First-principles data

gas-phase reaction [Sn(OEt)4]2 → 2 Sn(OEt)4 by ωB97M(2)//PBE0-D3(BJ) (remark: not checked against measurements) => ΔH_diss(298 K) 152.1 kJ mol⁻¹
amorphous SiOCN with 11% H (modelled as Si40O40N18C10H14), reaction Si-O + H2 → Si-H + H-O of one molecule with one Si-O bond, at one 1.67 Å bond picked for a low transition state, with the attacked Si bonded to 3 O and 1 C, and the leaving O to 2 Si at an angle of 158° to the bond by r2SCAN+rVV10 (remark: this method missed its lab check on reaction energies; the glass is a bond-switching model) => reaction free energy ΔG (T = 25 °C, p = 1 bar for each gas) 1.52 eV, reaction free energy ΔG (T = 400 °C, p = 1 bar for each gas) 2.00 eV, reaction free energy ΔG (T = 900 °C, p = 1 bar for each gas) 2.66 eV
surface dissociation step Ni(CH2CHCH2)2* + * → Ni(CH2CHCH2)(CH2CHCH)* + H* on Al/Ni-terminated NiAl(110) by r2SCAN+rVV10//rev-vdW-DF2 (remark: this method puts whole depositions too far uphill) => reaction energy for separately adsorbed reactants and products -0.69 eV
OH-terminated α-cristobalite SiO2(101) bearing 4.9 single Si–OH groups per square nanometer, Cl atom (in Cl4Ta; bonded to Ta) of the adsorbed product of the step O-H* + TaCl5 → O-TaCl4* + HCl, coverage 0.61 × 10¹⁴ cm⁻² by r2SCAN on r2SCAN+rVV10 geometries (remark: the product may have lower forms) => initial-state Bader charge of Cl (no core hole) -0.47 e, final-state Bader charge of Cl, including the core-hole charge 0.14 e, ΔN_Bader of the adsorbate (core-hole state minus ground state, overestimates charge transfer) 0.18
gaseous InMe(OMe)⁻, singlet, anion of: methoxo(methyl)indium by ωB97X-D3(BJ) => ZPE 2.001 eV
reaction ScCp3(g) + 3/2 [Al(N(CH3)2)3]2(g) → Al3Sc(s) + 9 CH3NCH2(g) + 15/2 C2H2(g) + 9/2 H2(g) by rev-vdW-DF2 (remark: this method missed its lab check, putting depositions too far uphill) => reaction energy without zero-point or thermal corrections 33.06 eV, Gibbs reaction energy at 200 °C, all gases at 1 bar each 16.40 eV, Gibbs reaction energy at 300 °C, all gases at 1 bar each 13.42 eV, Gibbs reaction energy at 400 °C, all gases at 1 bar each 10.43 eV
free-standing (011) slab of polar orthorhombic (Pca21) ZrO2 with 8 cation layers, polar direction [001], N substituting for lattice O (positive face) and adsorbed H⁺ (negative face), each at 1 per 38 Å² cell by r2SCAN on r2SCAN+rVV10 geometries (remark: not checked against measurements; rough, as the bare film leaves this phase) => energy of reaction of NH3 with the clean slab to give surface charges and H2O, per charge pair (negative if downhill) 2.377 eV
c-Si, W_i, charge +1, spin 1/2, about C3v symmetry, nucleus: Si with 4 Si at 2.35 to 2.36 Å, 4.53 Å from the atom with the most spin, mean of 3 alike by HSE06 hybrid DFT (remark: sensitive to the k-mesh) => spin-up minus spin-down electron count in the atom's Voronoi cell 0.004 electrons, PAW-sphere s spin population of the atom 0.001 electrons, net p-electron spin within the atom's projector augmented-wave sphere 0.001 electrons
a-SiOC (9 at.% C, H-free, Si42C10O64 supercell), one CO2 molecule by transition-state theory on rev-vdW-DF2 on r2SCAN+rVV10 geometries (remark: not checked against measurements; the glass is a bond-switching model; may hold only below about 10^3 Pa; for the intact gas, which may also react with the glass; uncertain by an order of magnitude or more; a real film may be far more permeable; in some cells one of the path's saddles is unconfirmed, so the barrier may be too low) => log10 of the permeation coefficient in mol/(m·s·Pa) (low-pressure limit, 25 °C, median of 5 cells) -25.7
the gas-phase ion-pair formation e⁻ + GeS2 → GeS⁺ + S⁻ + e⁻ by ωB97M-V//ωB97X-D3(BJ) (remark: not checked against measurements) => thermochemical threshold at 0 K 10.34 eV
gaseous SiCl3CH3 by PBE0-D3(BJ) => distance between bonded C and H atoms 1.09 Å, distance between bonded Si and C atoms 1.84 Å, distance between bonded Si and Cl atoms 2.04 Å
non-crystalline TiO2, reaction Ti-O + NH3 → Ti-NH2 + H-O of one molecule with one Ti-O bond, one bond chosen as representative, 2.02 Å long, coordination 6 O at the attacked Ti and 3 Ti at the leaving O, angles to the bond at that O 109° and 129° by r2SCAN+rVV10 (remark: barely checked against measurements; a learned potential made the glass; other bonds change too; probably about 0.2 eV too low, to judge by coupled cluster on molecules; the search is unsure in glasses with a metal; the attacked bond doesn't fully break) => ΔE‡ (relative to the separated gas molecule and glass) 2.40 eV, barrier height from the molecule's lowest-energy configuration adjacent to the bond 0.94 eV
low-density a-InGaZnO4 (ρ = 4.75 g/cm³), Zn atom (bonded to 4 O; 2.53 Å from the defect) at interstitial H (charge -1; as a hydroxyl; nearest metals Ga at 2.4 Å, Ga at 2.5 Å, Zn at 2.5 Å, Zn at 3.2 Å and In at 3.4 Å) by r2SCAN meta-GGA (remark: not checked against measurements; a learned potential made the glass; metals trap two of the electrons, and in HSE06 such forms are almost never as stable as charge +1; includes a lasting rearrangement of the glass; without the cell's charged background, about 0.2 eV higher per unit of positive charge; with the core hole its sign may differ) => Zn 1s XPS binding energy shift (initial-state approximation) referenced to the mean of all Zn sites in the defect-free film 0.71 eV, ΔE_B(Zn 1s, initial state) with respect to the same site in the defect-free cell 0.56 eV
β-Si3N4 (space group P63/m), Fe on Si's site by r2SCAN with HSE06 band edges (remark: this method missed its lab check on levels) => ZPL energy for hole capture by the -2 charge state 4.05 eV, d_FC (hole capture, initial charge state -2) 0.56 eV, ⟨ħω⟩ (h⁺ capture, initial q = -2) 113 meV, lower limit of the Huang-Rhys parameter for hole capture at q = -2 5.0, classical hole capture barrier from the configuration coordinate diagram (initial charge -2) 5.39 eV, 300 K emission peak width (FWHM) for capture of a VBM hole by the -2 charge state 0.60 eV
hydroxylated β-Ga2O3(010) with 5.8 terminal and 5.8 bridging OH/nm², reaction O-H* + SnMe(NMe2)3 → O-SnMe(NMe2)2* + HNMe2 (first ligand exchange), A = 1.37 nm² per surface cell by r2SCAN+rVV10 => transition-state interatomic distance of the H–N bond made in the reaction 1.62 Å, transition-state interatomic distance of the Sn–O bond made in the reaction 2.36 Å, TS bond length of the O–H bond that is cleaved 1.08 Å, TS bond length of the Sn–N bond that is cleaved 2.23 Å, lower bound on the imaginary frequency of the transition state 67 1/cm
NiYGe2 (space group Cmcm), structure optimized with r2SCAN, axes chosen so that b > c > a by r2SCAN + Boltzmann transport with a constant mean free path (remark: this method missed its lab check) => 1/(e·abs(mean R_H)) at 295 K 2.57 ×10²² cm⁻³, μ_H/λ at 295 K (mean free path λ in nm) 1.64 cm² V⁻¹ s⁻¹